First-principles data

With PBEsol, we obtain for a neutral Nb_Se center (site 2 of 3) in a sheet of Nb₂Mo₃S₇Se₃ (supercell size: 30 atoms, reference: pure elements) a formation energy of 3.12 eV. With LDA, we obtain for a neutral Pd interstitial in Sr2PdGa3 [P-6m2] (24-atom cell) a density of states within about 0.4 eV of the Fermi level of 0.549 states/eV per atom. With r2SCAN, we obtain for a neutral Hf_Rh center (site 1 of 2) in HfNbRh₆ [P4/mmm, No. 123] (32 atoms per supercell) a density of states within about 0.4 eV of the Fermi level of 0.655 states/eV per atom. Calculations on a (10-10)-oriented slab of Sc₂InN (roughly 14 angstroms thick, using the ordered phase's crystallographic axes, outermost indium atoms replaced by aluminum) with HSE06 yield a calculated band gap of 0.00 eV.